Relaxed structures from a DFT study of P on Si's site next to P on Si's site in ZrSiO4 (I41/amd)

They can include metastable forms and reference structures, such as a clean host or a free molecule. Learned potentials proposed many of the starting structures, and made any amorphous part.

A periodic cell (O120P2Si28Zr30, charge +2), relaxed in HSE06:
180
Lattice="-9.9233 3.3078 -8.9489 3.3078 9.9233 8.9489 9.9233 -3.3078 -8.9489" pbc="T T T"
O -0.018 1.211 -15.97
O 1.205 3.3 -14.502
O 1.214 -0.002 -13.832
Zr 3.322 0.006 -13.437
Si -0.006 3.302 -13.426
O 3.313 2.093 -13.012
O -3.308 2.112 -12.902
O 0.002 4.517 -12.35
O -0.002 2.09 -12.343
Zr 0.057 -0.006 -11.913
P -3.308 3.303 -11.934
Si 3.323 3.308 -11.938
O 2.104 0.004 -11.512
O 4.529 0.002 -11.52
O 2.085 6.612 -11.517
O -4.48 3.312 -10.941
O -2.135 3.311 -10.941
O 2.104 3.304 -10.862
O 4.529 3.311 -10.855
Zr -6.674 3.314 -10.458
Zr 0.057 3.312 -10.459
Si 3.324 0.003 -10.438
Si 3.292 6.615 -10.434
O 6.615 -1.216 -10.025
O -0.004 1.216 -10.029
O 6.621 1.216 -10.024
O -0.011 5.394 -10.028
O -3.309 1.195 -9.469
O 3.314 1.218 -9.364
O -3.307 5.391 -9.382
O 3.304 5.398 -9.364
O 3.301 7.83 -9.36
Si 6.617 -0.001 -8.958
Si -0.005 6.611 -8.952
Si -0.008 0.003 -8.947
Zr 3.322 3.308 -8.939
Zr -3.308 3.361 -8.924
Zr 3.292 9.917 -8.935
O -5.395 3.304 -8.573
O -1.222 3.297 -8.573
O -7.831 3.31 -8.539
O 1.213 3.303 -8.544
O 5.41 3.299 -8.519
O 1.204 0.001 -7.871
O 5.409 0.001 -7.871
O 7.826 -0.002 -7.871
O -1.22 6.61 -7.876
O 1.208 6.609 -7.874
O 5.409 6.623 -7.869
Zr 3.301 0.003 -7.458
Si -6.606 3.311 -7.476
Si -0.009 3.297 -7.477
Zr 3.304 6.613 -7.453
Si 6.624 3.307 -7.444
Zr -3.308 6.641 -7.443
O -3.307 2.1 -7.081
O -3.304 4.519 -7.054
O 3.314 2.09 -7.036
O 3.313 4.521 -7.037
O 3.291 8.708 -7.024
O -0.013 2.085 -6.401
O -6.6 4.523 -6.399
O -0.015 4.512 -6.402
O 6.621 4.53 -6.377
O -0.005 8.712 -6.369
O 6.613 -2.1 -6.342
O 6.62 2.097 -6.349
Zr 6.615 0.01 -6.014
Si -3.303 3.302 -5.974
Si 3.312 3.306 -5.963
Zr -6.614 6.617 -5.97
Zr -0.001 6.59 -5.98
Zr 6.605 6.631 -5.969
Si 3.297 9.92 -5.947
O 2.103 -0.002 -5.551
O 4.548 -0.002 -5.531
O 8.684 -0.007 -5.532
O -4.517 6.622 -5.548
O -2.089 6.621 -5.546
O 2.086 6.616 -5.546
O 4.52 6.621 -5.545
O -4.518 3.299 -4.906
O -2.089 3.297 -4.905
O 2.093 3.307 -4.893
O 4.528 3.303 -4.886
O 8.699 3.311 -4.9
O -2.087 9.933 -4.85
O 2.086 9.927 -4.849
Si 3.315 -0.003 -4.475
Zr 0.001 3.299 -4.482
Zr 6.613 3.364 -4.459
Si -3.304 6.62 -4.471
Si 3.303 6.619 -4.473
Zr -0.001 9.87 -4.499
O -0.005 1.21 -4.062
O -0.002 5.4 -4.068
O 6.616 5.415 -4.056
O -6.613 7.832 -4.059
O 6.616 7.839 -4.063
O 6.616 1.165 -3.976
O -0.002 7.84 -4.04
O -3.309 1.216 -3.398
O 3.305 1.209 -3.396
O -3.305 5.403 -3.401
O 3.308 5.404 -3.399
O 9.916 5.4 -3.398
O -3.298 7.837 -3.395
O 3.297 7.836 -3.397
Zr -3.303 3.308 -2.988
Zr 3.302 3.314 -2.983
Zr 9.923 3.313 -2.987
Si -0.001 6.603 -2.984
Si 6.615 6.634 -2.978
Zr -3.367 9.919 -2.964
O -1.214 3.302 -2.57
O 1.215 3.297 -2.566
O 5.403 3.317 -2.566
O 7.825 3.316 -2.57
O -5.413 9.927 -2.561
O -1.174 9.919 -2.481
O 1.171 9.92 -2.481
O 1.203 -0.004 -1.91
O -1.211 6.608 -1.903
O 1.211 6.606 -1.907
O 5.399 6.626 -1.908
O 7.828 6.622 -1.903
Si -0.001 3.29 -1.496
Si 6.615 3.321 -1.49
Zr -3.309 6.61 -1.487
Zr 3.313 6.609 -1.49
Zr 9.917 6.616 -1.486
P -0.001 9.928 -1.489
O 3.317 2.087 -1.077
O 3.306 4.519 -1.075
O 9.919 4.521 -1.073
O -3.311 8.714 -1.073
O 3.31 8.714 -1.077
O -3.307 11.141 -1.079
O -0.002 8.759 -0.497
O -0.002 2.084 -0.411
O -0.002 4.508 -0.418
O 6.616 4.523 -0.405
O 6.619 8.714 -0.412
Si 3.312 3.304 -0.001
Zr 0.001 6.559 -0.014
Zr 6.613 6.624 0.008
Si -3.304 9.928 0.003
O -2.085 6.612 0.427
O 2.086 6.62 0.413
O 4.521 6.616 0.42
O 8.704 6.626 0.431
O 11.132 6.624 0.432
O 2.094 3.302 1.072
O 4.528 3.307 1.072
O -2.07 9.93 1.058
O 2.067 9.925 1.057
Zr 0.009 3.292 1.496
Si 3.302 6.617 1.489
Si 9.917 6.621 1.5
Zr -0.001 9.914 1.54
O -0.006 5.393 1.903
O 6.629 5.411 1.929
O -0.006 7.826 1.875
O 6.628 7.839 1.927
O -3.291 12.02 2.548
O 3.301 5.402 2.563
O 3.3 7.833 2.562
Si -0.009 6.616 2.97
Si 6.624 6.626 3.003
Zr 3.314 9.92 2.985
O -1.211 9.926 3.397
O 1.205 9.922 3.397
O 1.204 6.625 4.045
O 5.402 6.62 4.07
Zr 3.292 6.615 4.465
Si -0.003 9.924 4.485
O 3.301 8.706 4.891
O 6.618 8.707 5.555
Si 3.291 9.92 5.964
O 2.085 9.921 7.046

A periodic cell (O120P2Si28Zr30), relaxed in HSE06:
180
Lattice="-9.9233 3.3078 -8.9489 3.3078 9.9233 8.9489 9.9233 -3.3078 -8.9489" pbc="T T T"
O -0.013 1.204 -15.983
O 1.218 3.3 -14.479
O 1.225 0.01 -13.837
Zr 3.314 0.009 -13.415
Si -0.008 3.311 -13.414
O -3.307 1.993 -13.187
O 3.306 2.094 -12.997
O -0.012 2.103 -12.328
O -0.011 4.533 -12.347
Zr 0.031 0.009 -11.922
Si 3.305 3.312 -11.929
O 2.09 0 -11.51
O 4.518 -0.005 -11.504
O 2.095 6.61 -11.52
O 2.086 3.315 -10.857
O 4.518 3.303 -10.852
O -4.481 3.455 -10.85
O -2.134 3.457 -10.848
Si 3.306 -0.024 -10.427
Zr -6.619 3.326 -10.445
Zr 0.006 3.323 -10.44
Si 3.304 6.611 -10.442
O 6.614 -1.229 -10.015
O -0.002 1.225 -10.019
O 6.619 1.2 -10.009
O -0.035 5.401 -10.02
O -3.309 1.202 -9.443
O 3.296 1.2 -9.365
O 3.317 5.395 -9.372
O 3.318 7.827 -9.371
O -3.312 5.408 -9.163
Si -0.002 0.006 -8.947
Si 6.616 -0.018 -8.925
Zr 3.31 3.295 -8.945
Si -0.002 6.618 -8.945
Zr -3.306 3.329 -8.84
O -7.824 3.321 -8.536
O -5.395 3.282 -8.523
O -1.219 3.278 -8.519
O 1.208 3.32 -8.537
O 5.406 3.285 -8.529
O 1.205 0 -7.868
O 5.386 -0.015 -7.879
O 7.846 -0.017 -7.878
O -1.202 6.626 -7.856
O 1.226 6.598 -7.887
O 5.411 6.627 -7.875
Zr 3.325 -0.022 -7.458
Si -6.618 3.313 -7.455
Zr 3.301 6.612 -7.462
Si 0.005 3.306 -7.449
Si 6.62 3.274 -7.449
Zr -3.309 6.635 -7.442
O -3.306 2.075 -7.029
O 3.289 2.09 -7.048
O -3.308 4.496 -6.973
O 3.307 4.521 -7.05
O 3.313 8.706 -7.036
O 6.602 -2.13 -6.516
O 0.007 2.087 -6.383
O -6.602 4.524 -6.381
O -0.008 4.518 -6.377
O 6.619 4.533 -6.415
O 0.006 8.68 -6.421
O 6.62 2.093 -6.347
Zr 0.021 0.001 -5.964
Si 3.301 3.305 -5.976
Zr -6.621 6.621 -5.965
Zr -0.006 6.626 -5.952
Zr 6.604 6.636 -5.979
Si 3.31 9.917 -5.956
Zr 6.613 -0.115 -5.87
Si -3.304 3.278 -5.921
O 4.509 0.015 -5.555
O 8.724 0.014 -5.553
O 2.092 6.621 -5.556
O 4.518 6.624 -5.551
O 2.092 -0.011 -5.531
O -4.533 6.622 -5.526
O -2.097 6.616 -5.53
O -4.524 3.272 -4.865
O -2.086 3.27 -4.864
O 2.093 3.312 -4.895
O 4.522 3.321 -4.913
O 8.71 3.334 -4.927
O -2.12 9.905 -4.865
O 2.114 9.913 -4.862
Zr -0.003 10.034 -4.566
Si 3.318 0.002 -4.466
Zr 0.008 3.31 -4.465
Zr 6.614 3.389 -4.523
Si -3.313 6.614 -4.461
Si 3.299 6.632 -4.479
O 0.009 1.212 -4.061
O 6.617 1.208 -4.054
O 6.608 5.444 -4.115
O -6.618 7.836 -4.052
O -0.003 7.841 -4.051
O 6.605 7.849 -4.059
O -0.001 5.396 -4.046
O -3.307 1.215 -3.402
O 3.321 1.223 -3.394
O -3.311 5.394 -3.389
O 3.282 5.42 -3.404
O 9.948 5.407 -3.411
O -3.312 7.828 -3.382
O 3.305 7.845 -3.401
Si 0.01 0 -2.988
Zr -3.307 3.3 -2.951
Zr 3.319 3.334 -2.989
Zr 9.91 3.326 -2.992
Si -0.005 6.63 -2.992
Si 6.608 6.622 -2.999
Zr -3.341 9.924 -2.978
O -1.213 3.3 -2.553
O 1.217 3.298 -2.562
O 5.363 3.462 -2.595
O 7.863 3.459 -2.601
O -5.398 9.927 -2.567
P 6.616 1.017 -2.513
O -1.186 9.948 -2.466
O 1.184 9.948 -2.463
O 1.227 0.003 -1.913
O -1.215 6.613 -1.902
O 1.204 6.623 -1.903
O 5.392 6.601 -1.928
O 7.827 6.601 -1.94
Si 6.613 3.125 -1.552
Si 0.006 3.293 -1.489
Zr -3.313 6.601 -1.481
Zr 3.305 6.616 -1.495
Zr 9.925 6.602 -1.513
P -0.002 9.957 -1.5
O 3.339 2.105 -1.066
O 3.268 4.537 -1.064
O 9.953 4.515 -1.082
O -3.309 8.712 -1.072
O 3.311 8.719 -1.078
O -3.302 11.147 -1.077
O 6.61 4.435 -0.454
O -0.005 8.776 -0.506
O 0.008 2.083 -0.414
O 0.005 4.516 -0.42
O 6.604 8.674 -0.424
Si 3.3 3.321 0.009
Zr 6.611 6.529 -0.037
Zr -0.001 6.568 -0.028
Si -3.301 9.93 -0.003
O 8.7 6.543 0.361
O -2.088 6.603 0.418
O 2.083 6.638 0.412
O 4.515 6.602 0.407
O 11.144 6.566 0.373
O 2.079 3.298 1.078
O 4.502 3.332 1.098
O -2.07 9.937 1.057
O 2.071 9.929 1.056
Si 9.917 6.549 1.425
Zr -0.017 3.296 1.506
Si 3.303 6.619 1.484
Zr 0.004 9.906 1.524
O 0.013 5.404 1.891
O 6.611 5.403 1.902
O 0.001 7.832 1.862
O 6.624 7.821 1.907
O 3.29 5.409 2.563
O 3.306 7.837 2.555
O -3.31 12.021 2.564
Si 0.004 6.622 2.958
Si 6.608 6.617 2.984
O -1.206 9.922 3.393
O 1.216 9.921 3.391
O 1.213 6.633 4.036
O 5.386 6.615 4.055
Zr 3.295 6.616 4.466
Si 0.007 9.929 4.473
O 3.314 8.706 4.89
O 6.629 8.714 5.566
O 2.105 9.926 7.03
Zr 3.306 9.919 8.946

A periodic cell (O120P2Si28Zr30, charge -2), relaxed in HSE06:
180
Lattice="-9.9233 3.3078 -8.9489 3.3078 9.9233 8.9489 9.9233 -3.3078 -8.9489" pbc="T T T"
O 0.008 1.211 -15.988
Si 0.005 0.016 -14.902
O 1.206 3.307 -14.487
O 1.228 0.013 -13.837
Zr 3.324 0.01 -13.427
O 3.453 2.049 -13.017
O -3.291 2.085 -12.993
P 1.01 3.303 -12.943
O 0.156 2.11 -12.347
O 0.118 4.448 -12.33
Si 3.12 3.305 -11.973
Zr 0.01 0.006 -11.926
Si -3.272 3.305 -11.935
O 2.09 0.03 -11.503
O 4.51 -0.048 -11.521
O 2.132 6.564 -11.378
O -4.499 3.314 -10.858
O 4.442 3.302 -10.878
O -2.07 3.291 -10.839
O 2.118 3.321 -10.633
Si 3.308 -0.004 -10.432
Zr -6.609 3.307 -10.443
Si 3.381 6.619 -10.379
Zr -0.002 3.321 -10.31
O 6.579 -1.232 -10.066
O 6.517 1.198 -10.098
O -0.019 1.21 -10.004
O -0.011 5.381 -9.999
O -3.318 1.215 -9.369
O -3.272 5.401 -9.378
O 3.332 1.192 -9.341
O 3.406 5.418 -9.292
O 3.344 7.849 -9.324
Si 6.542 -0.002 -9.011
Zr -3.314 3.308 -8.96
Si 0.021 6.622 -8.97
Zr 9.925 -3.29 -8.935
Zr 3.398 3.305 -8.914
O -7.824 3.307 -8.53
O -5.394 3.319 -8.536
O -1.225 3.291 -8.485
O 5.48 3.314 -8.513
O 1.213 3.293 -8.447
O 7.791 0.052 -8.012
O 1.206 0.003 -7.861
O 5.358 -0.047 -7.916
O -1.194 6.626 -7.887
O 1.231 6.606 -7.881
O 5.412 6.664 -7.869
Si -6.61 3.311 -7.46
Zr -3.28 6.62 -7.484
Zr 3.318 -0.002 -7.437
Si -0.007 3.293 -7.406
Si 6.802 3.311 -7.417
Zr 3.326 6.622 -7.438
O -3.303 4.518 -7.051
O -3.32 2.083 -7.048
O 3.314 2.089 -7.009
O 3.316 4.532 -6.994
O 3.302 8.715 -7.014
O 6.615 -2.103 -6.397
O 6.436 2.082 -6.367
P 8.913 3.313 -6.447
O -6.601 4.531 -6.399
O -0.024 4.52 -6.36
O 6.47 4.567 -6.373
O 0.017 8.705 -6.407
O -0.033 2.076 -6.344
Zr 6.694 0.017 -6.001
Si -3.306 3.301 -5.979
Zr -6.534 6.635 -5.994
Zr 0.016 6.621 -5.988
Zr 6.599 6.606 -5.963
Si 3.292 3.306 -5.944
O 8.611 0.032 -5.733
O -4.472 6.612 -5.613
O -2.066 6.624 -5.56
O 2.071 0.004 -5.525
O 4.499 -0.021 -5.549
O 2.096 6.619 -5.537
O 4.519 6.638 -5.532
O -4.519 3.286 -4.909
O -2.096 3.305 -4.904
O 2.066 3.3 -4.881
O 8.718 3.309 -4.903
O -2.072 9.92 -4.916
O 2.108 9.938 -4.872
O 4.471 3.313 -4.828
Si 3.306 0 -4.472
Zr -0.016 3.303 -4.453
Si -3.293 6.618 -4.497
Si 3.306 6.623 -4.462
Zr 0.005 9.951 -4.495
Zr 6.533 3.289 -4.447
O 0.023 5.404 -4.082
O -6.437 7.842 -4.074
O 0.032 7.848 -4.097
O 6.601 7.827 -4.053
O -0.017 1.219 -4.034
O 6.617 1.227 -4.03
O 6.601 5.393 -4.043
O -3.302 1.209 -3.428
O 3.303 1.216 -3.389
O -3.317 5.392 -3.448
O 3.303 5.407 -3.39
O 9.915 5.406 -3.402
O -3.314 7.835 -3.433
O 3.32 7.841 -3.393
Zr 10.058 3.3 -3.101
Si 0.001 0 -2.969
Zr -3.326 3.302 -3.003
Zr 3.279 3.305 -2.957
Si 0.007 6.631 -3.035
Si 6.61 6.613 -2.981
Zr -3.318 9.926 -3.004
O -1.232 3.319 -2.56
O 1.194 3.298 -2.554
O 7.842 3.298 -2.613
O -1.207 9.921 -2.58
O 1.23 9.941 -2.563
O 5.392 3.307 -2.537
O -5.359 9.971 -2.525
O -1.214 6.631 -1.994
O 1.224 6.633 -1.956
O 1.22 0.007 -1.9
O 5.393 6.605 -1.905
O 7.823 6.617 -1.911
Si -0.022 3.302 -1.471
Si 6.658 3.305 -1.514
Zr -3.398 6.619 -1.527
Zr 3.314 6.616 -1.481
Zr 9.922 6.598 -1.506
Si 0.003 9.933 -1.505
O 3.279 2.097 -1.06
O 3.271 4.523 -1.063
O 9.952 4.533 -1.075
O -3.332 8.732 -1.101
O 3.317 8.709 -1.072
O -3.274 11.158 -1.063
O -0.03 2.083 -0.417
O 0.01 4.543 -0.442
O 6.644 4.519 -0.432
O 0.019 8.714 -0.437
O 6.582 8.689 -0.429
Zr 0.001 6.603 -0.131
Si 3.265 3.311 0.021
Zr 6.609 6.618 0.002
Si -3.309 9.928 -0.009
Si 3.304 9.915 0.013
O -2.119 6.603 0.192
O 2.07 6.634 0.398
O 4.499 6.61 0.417
O 8.703 6.61 0.408
O 11.137 6.628 0.409
O 4.531 3.309 1.045
O 2.081 3.318 1.12
O -2.091 9.894 1.062
O 2.078 9.906 1.07
Si 3.271 6.619 1.494
Si 9.922 6.617 1.477
Zr -0.01 9.918 1.485
Zr -0.135 3.317 1.609
O 6.62 5.4 1.897
O -0.118 5.476 1.889
O -0.156 7.814 1.906
O 6.607 7.822 1.894
O 3.305 5.389 2.538
O 3.291 7.839 2.552
O -3.293 12.021 2.56
Si 6.617 6.616 2.98
Zr 3.302 9.896 3.002
O -1.229 9.911 3.396
O 1.199 9.909 3.379
O 5.424 6.637 4.057
O 1.312 6.585 4.241
Zr 3.229 6.599 4.508
Si -0.006 9.909 4.461
O 3.308 8.719 4.904
O 6.623 8.718 5.563
O 2.093 9.912 7.048

A periodic cell (O120P2Si28Zr30, charge +2), relaxed in DD-r2SCAN (25.7% exact exchange):
180
Lattice="-9.8774 3.2925 -8.9279 3.2925 9.8774 8.9279 9.8774 -3.2925 -8.9279" pbc="T T T"
O -0.018 1.207 -15.928
O 1.2 3.285 -14.463
O 1.21 -0.002 -13.805
Zr 3.306 0.006 -13.405
Si -0.006 3.287 -13.394
O 3.298 2.082 -12.976
O -3.292 2.101 -12.866
O -0.004 2.079 -12.319
O 0.001 4.497 -12.326
Zr 0.054 -0.007 -11.886
P -3.292 3.288 -11.906
Si 3.307 3.293 -11.909
O 2.092 0.004 -11.48
O 4.509 0.002 -11.488
O 2.075 6.582 -11.484
O -4.461 3.295 -10.921
O -2.124 3.295 -10.921
O 2.092 3.288 -10.842
O 4.509 3.296 -10.835
Si 3.308 0.003 -10.413
Zr -6.64 3.299 -10.433
Zr 0.055 3.297 -10.434
Si 3.277 6.584 -10.41
O 6.585 -1.212 -9.996
O -0.006 1.212 -10
O 6.591 1.211 -9.996
O -0.012 5.368 -9.999
O -3.294 1.192 -9.453
O -3.292 5.364 -9.366
O 3.298 1.213 -9.348
O 3.289 5.372 -9.347
O 3.286 7.795 -9.343
Si -0.008 0.002 -8.926
Si 6.587 -0.001 -8.937
Zr -3.292 3.343 -8.903
Zr 3.306 3.293 -8.918
Si -0.005 6.581 -8.931
Zr 3.277 9.871 -8.914
O -7.796 3.294 -8.514
O -5.369 3.288 -8.547
O -1.217 3.281 -8.547
O 1.208 3.287 -8.519
O 5.384 3.284 -8.494
O 1.199 0.001 -7.859
O 5.383 0.001 -7.858
O 7.791 -0.002 -7.858
O -1.216 6.579 -7.863
O 1.204 6.579 -7.862
O 5.384 6.592 -7.856
Si -6.576 3.296 -7.458
Si -0.009 3.281 -7.459
Zr 3.285 0.003 -7.442
Si 6.593 3.292 -7.427
Zr -3.293 6.609 -7.426
Zr 3.29 6.583 -7.436
O -3.292 2.089 -7.058
O 3.299 2.079 -7.014
O -3.289 4.499 -7.032
O 3.298 4.501 -7.016
O 3.276 8.666 -7.002
O -0.013 2.074 -6.391
O -6.569 4.503 -6.389
O -0.015 4.492 -6.392
O 6.59 4.51 -6.367
O -0.005 8.671 -6.359
O 6.583 -2.089 -6.333
O 6.59 2.087 -6.34
Zr 6.585 0.009 -6
Si -3.288 3.287 -5.96
Zr -6.583 6.587 -5.955
Zr -0.001 6.56 -5.965
Zr 6.575 6.6 -5.955
Zr 0.006 -0.003 -5.95
Si 3.297 3.291 -5.949
Si 3.282 9.874 -5.933
O 2.092 -0.002 -5.533
O 4.528 -0.002 -5.512
O 8.642 -0.007 -5.513
O -4.498 6.591 -5.53
O -2.078 6.59 -5.528
O 2.075 6.586 -5.528
O 4.5 6.59 -5.527
O -4.498 3.284 -4.9
O -2.079 3.282 -4.899
O 2.082 3.291 -4.887
O 4.509 3.287 -4.88
O 8.658 3.295 -4.894
O -2.077 9.888 -4.844
O 2.075 9.882 -4.844
Si 3.3 -0.003 -4.465
Zr 0.001 3.284 -4.471
Si -3.289 6.589 -4.46
Si 3.287 6.588 -4.462
Zr -0.001 9.827 -4.489
Zr 6.583 3.345 -4.449
O -0.002 5.375 -4.053
O -0.005 1.205 -4.047
O 6.585 1.16 -3.962
O 6.585 5.388 -4.041
O -6.583 7.797 -4.044
O -0.002 7.806 -4.025
O 6.585 7.804 -4.048
O -3.294 1.211 -3.395
O 3.291 1.205 -3.393
O -3.29 5.377 -3.398
O 3.293 5.378 -3.396
O 9.871 5.373 -3.396
O -3.282 7.802 -3.392
O 3.281 7.801 -3.395
Zr -3.288 3.292 -2.981
Zr 3.287 3.298 -2.976
Zr 9.878 3.298 -2.98
Si -0.001 6.573 -2.977
Si 6.585 6.602 -2.971
Zr -3.348 9.873 -2.957
O -1.209 3.287 -2.559
O 1.211 3.282 -2.555
O 5.377 3.3 -2.556
O 7.79 3.298 -2.559
O -5.386 9.881 -2.549
O -1.17 9.875 -2.47
O 1.167 9.874 -2.471
O 1.199 -0.004 -1.911
O -1.207 6.579 -1.904
O 1.207 6.577 -1.908
O 5.373 6.595 -1.909
O 7.793 6.591 -1.904
Si -0.001 3.275 -1.492
Si 6.585 3.304 -1.487
Zr -3.294 6.579 -1.483
Zr 3.297 6.579 -1.487
Zr 9.872 6.585 -1.483
P -0.001 9.882 -1.486
O 3.303 2.076 -1.069
O 3.291 4.499 -1.067
O 9.873 4.501 -1.066
O -3.295 8.672 -1.065
O 3.293 8.673 -1.07
O -3.29 11.091 -1.072
O -0.002 8.717 -0.502
O -0.002 2.074 -0.415
O -0.002 4.489 -0.422
O 6.586 4.502 -0.41
O 6.588 8.672 -0.416
Si 3.297 3.289 -0.001
Zr 0.001 6.532 -0.014
Zr 6.583 6.593 0.008
Si -3.288 9.883 0.003
O -2.074 6.583 0.431
O 2.075 6.59 0.417
O 4.501 6.586 0.424
O 8.662 6.596 0.435
O 11.082 6.593 0.436
O -2.059 9.884 1.05
O 2.055 9.879 1.049
O 2.084 3.287 1.064
O 4.509 3.292 1.064
Zr 0.009 3.277 1.491
Si 3.287 6.586 1.486
Si 9.871 6.59 1.497
Zr -0.001 9.868 1.537
O -0.006 5.367 1.903
O 6.599 5.385 1.929
O -0.006 7.79 1.877
O 6.597 7.804 1.927
O -3.276 11.963 2.537
O 3.286 5.376 2.552
O 3.285 7.798 2.551
Si -0.009 6.585 2.964
Si 6.593 6.596 2.996
O -1.207 9.88 3.395
O 1.201 9.876 3.394
O 1.2 6.594 4.031
O 5.376 6.59 4.056
Zr 3.278 6.584 4.455
Si -0.003 9.878 4.474
O 3.286 8.664 4.884
O 6.589 8.665 5.537
Si 3.276 9.874 5.95
O 2.075 9.875 7.025

A periodic cell (O120P2Si28Zr30), relaxed in DD-r2SCAN (25.7% exact exchange):
180
Lattice="-9.8774 3.2925 -8.9279 3.2925 9.8774 8.9279 9.8774 -3.2925 -8.9279" pbc="T T T"
O -0.012 1.206 -15.938
Si 0.003 -0.001 -14.869
O 1.214 3.292 -14.437
O 1.221 0.015 -13.808
Zr 3.299 0.015 -13.382
Si -0.008 3.302 -13.381
O -3.292 1.993 -13.143
O 3.29 2.089 -12.959
O -0.011 2.097 -12.303
O -0.012 4.519 -12.321
Zr 0.029 0.014 -11.893
Si 3.29 3.302 -11.899
O 2.079 0.005 -11.476
O 4.498 0 -11.469
O 2.084 6.584 -11.486
O 2.075 3.306 -10.835
O 4.498 3.294 -10.83
O -4.461 3.44 -10.831
O -2.123 3.442 -10.829
Si 3.29 -0.019 -10.401
Zr -6.588 3.315 -10.419
Zr 0.005 3.312 -10.415
Si 3.29 6.586 -10.416
O 6.584 -1.218 -9.984
O -0.003 1.226 -9.989
O 6.589 1.202 -9.979
O -0.038 5.381 -9.99
O -3.293 1.203 -9.425
O 3.302 5.374 -9.354
O 3.302 7.798 -9.352
O 3.28 1.201 -9.347
O -3.296 5.386 -9.144
Si -0.002 0.011 -8.924
Si 6.586 -0.011 -8.902
Zr 3.294 3.285 -8.923
Si -0.002 6.593 -8.923
Zr -3.291 3.316 -8.818
O -7.789 3.312 -8.509
O -5.369 3.271 -8.497
O -1.214 3.268 -8.493
O 1.203 3.312 -8.51
O 5.379 3.275 -8.502
O 1.2 0.006 -7.853
O 5.361 -0.008 -7.864
O 7.81 -0.01 -7.862
O 1.221 6.572 -7.872
O 5.386 6.602 -7.861
O -1.197 6.602 -7.841
Zr 3.309 -0.016 -7.438
Si -6.587 3.303 -7.436
Si 0.005 3.297 -7.43
Si 6.589 3.264 -7.43
Zr -3.294 6.608 -7.424
Zr 3.286 6.587 -7.443
O -3.291 2.07 -7.006
O 3.273 2.085 -7.025
O 3.292 4.506 -7.026
O 3.298 8.67 -7.013
O -3.293 4.482 -6.949
O 6.572 -2.111 -6.498
O 0.007 2.083 -6.372
O -6.571 4.51 -6.37
O -0.009 4.505 -6.365
O 6.588 4.518 -6.403
O 0.006 8.646 -6.408
O 6.589 2.086 -6.336
Si 3.286 3.295 -5.96
Zr 6.574 6.61 -5.963
Zr 6.583 -0.103 -5.854
Zr 0.02 0.007 -5.948
Si -3.288 3.269 -5.905
Zr -6.59 6.596 -5.95
Zr -0.006 6.602 -5.937
O 2.08 -0.005 -5.511
O 4.488 0.022 -5.537
O 8.684 0.022 -5.535
O -4.512 6.597 -5.507
O -2.085 6.591 -5.51
O 2.081 6.597 -5.537
O 4.498 6.599 -5.531
O -4.504 3.263 -4.857
O -2.075 3.261 -4.856
O 2.082 3.302 -4.887
O 4.502 3.311 -4.905
O 8.668 3.324 -4.918
O -2.109 9.863 -4.857
O 2.103 9.872 -4.854
Si 3.304 0.009 -4.455
Zr 0.008 3.302 -4.453
Zr 6.584 3.379 -4.509
Si 3.284 6.607 -4.467
Zr -0.003 9.993 -4.549
Si -3.297 6.589 -4.449
O 6.578 5.424 -4.099
O 0.008 1.214 -4.044
O 6.586 1.208 -4.043
O 0 5.379 -4.029
O -6.586 7.807 -4.035
O -0.002 7.816 -4.033
O 6.575 7.819 -4.042
O -3.291 1.216 -3.397
O 3.307 1.224 -3.39
O -3.295 5.374 -3.385
O 3.266 5.4 -3.4
O 9.902 5.387 -3.406
O -3.297 7.799 -3.378
O 3.291 7.816 -3.396
Si 0.01 0.006 -2.979
Zr 3.303 3.324 -2.98
Zr 9.865 3.317 -2.983
Si -0.005 6.608 -2.983
Si 6.578 6.597 -2.99
Zr -3.324 9.883 -2.971
Zr -3.291 3.291 -2.942
O 5.339 3.454 -2.582
O 7.827 3.45 -2.589
O -5.372 9.887 -2.554
P 6.585 1.01 -2.511
O -1.208 3.292 -2.54
O 1.213 3.289 -2.549
O -1.181 9.906 -2.454
O 1.179 9.906 -2.451
O 1.223 0.009 -1.912
O -1.21 6.59 -1.901
O 1.201 6.6 -1.902
O 5.366 6.576 -1.927
O 7.793 6.576 -1.939
Si 6.583 3.112 -1.547
Si 0.006 3.285 -1.483
Zr -3.298 6.577 -1.476
Zr 3.29 6.591 -1.49
Zr 9.879 6.578 -1.506
P -0.002 9.916 -1.495
O 3.327 2.099 -1.057
O 3.252 4.522 -1.055
O 9.908 4.501 -1.072
O -3.293 8.676 -1.063
O 3.295 8.683 -1.069
O -3.286 11.101 -1.068
O 6.58 4.419 -0.457
O -0.005 8.739 -0.508
O 0.008 2.079 -0.416
O 0.006 4.503 -0.422
O 6.573 8.638 -0.426
Zr -0.002 0.002 -0.001
Si 3.286 3.311 0.011
Zr -0.001 6.546 -0.026
Zr 6.581 6.503 -0.035
Si -3.285 9.889 -0.002
O 8.659 6.52 0.369
O 11.094 6.544 0.381
O -2.077 6.579 0.424
O 2.073 6.614 0.418
O 4.496 6.577 0.413
O 2.06 9.89 1.049
O 2.069 3.288 1.071
O 4.483 3.323 1.092
O -2.059 9.897 1.05
Si 9.872 6.528 1.426
Zr -0.016 3.288 1.504
Si 3.288 6.595 1.482
Zr 0.004 9.866 1.523
O 0.015 5.384 1.893
O 6.58 5.383 1.905
O 0.001 7.803 1.866
O 6.593 7.791 1.911
O 3.291 7.808 2.545
O 3.275 5.389 2.554
O -3.294 11.97 2.555
Si 0.004 6.597 2.954
Si 6.578 6.591 2.978
O -1.202 9.882 3.393
O 1.211 9.882 3.39
O 1.209 6.608 4.024
O 5.361 6.59 4.042
Zr 3.28 6.592 4.458
Si 0.007 9.889 4.465
O 3.297 8.671 4.886
O 6.598 8.679 5.548
O 2.094 9.886 7.011
